DFT-r2SCAN predicts that an In atom (bonded to 5 O; to 4 O without the defect; 2.50 Å from the defect) at an O vacancy holding two H (charge +2; as one H on metal and a hydroxyl; the missing O was bonded to 2 In and 2 Ga; nearest metals Ga at 1.8 Å, In at 2.0 Å, Ga at 2.4 Å, In at 2.6 Å and In at 3.7 Å) in amorphous InGaZnO4 (cooled at 270 K/ps) (remark: not checked against measurements; a learned potential made the glass; without the cell's charged background, about 0.2 eV higher per unit of positive charge; with the core hole its sign may differ) has an In 1s BE shift (initial state only) vs. mean In BE of the defect-free film of 0.55 eV and a defect-induced initial-state shift in the In 1s binding energy of the same atom of 0.49 eV.

DFT-r2SCAN predicts that an In atom (bonded to 6 O; 3.92 Å from the defect) at an O vacancy (charge 0; the missing O was bonded to 4 In; nearest metals In at 1.6 Å, In at 2.0 Å, In at 2.2 Å, In at 2.6 Å and Ga at 3.7 Å) in amorphous phase of In-Ga-Zn-O with 4:1:1 cation stoichiometry (remark: not checked against measurements; a learned potential made the glass; it may ionize in a larger cell; with the core hole its sign may differ) has an In 1s BE shift (initial state only) vs. mean In BE of the defect-free film of -0.06 eV and a defect-induced initial-state shift in the In 1s binding energy of the same atom of 0.03 eV.

DFT-r2SCAN predicts that an In atom (bonded to 6 O; 2.21 Å from the defect) at an O vacancy (charge +2; the missing O was bonded to 2 In, 1 Ga and 1 Zn; nearest metals Zn at 2.0 Å, In at 2.2 Å, Ga at 2.3 Å, In at 2.6 Å and Zn at 3.1 Å) in amorphous phase of In-Ga-Zn-O with 4:2:3 cation stoichiometry (remark: not checked against measurements; a learned potential made the glass; without the cell's charged background, about 0.2 eV higher per unit of positive charge; with the core hole its sign may differ) has an In 1s BE shift (initial state only) vs. mean In BE of the defect-free film of 0.08 eV and a defect-induced initial-state shift in the In 1s binding energy of the same atom of 0.34 eV.

DFT-r2SCAN gives an In atom (bonded to 6 O; 3.06 Å from the defect) at interstitial H (charge +1; as a hydroxyl; nearest metals Zn at 2.4 Å, Ga at 2.5 Å, In at 2.6 Å, In at 2.7 Å and In at 2.7 Å) in amorphous phase of In-Ga-Zn-O with 2:1:1 cation stoichiometry (remark: not checked against measurements; a learned potential made the glass; without the cell's charged background, about 0.2 eV higher per unit of positive charge; with the core hole its sign may differ) an In 1s BE shift (initial state only) vs. mean In BE of the defect-free film of -0.14 eV and a defect-induced initial-state shift in the In 1s binding energy of the same atom of 0.21 eV.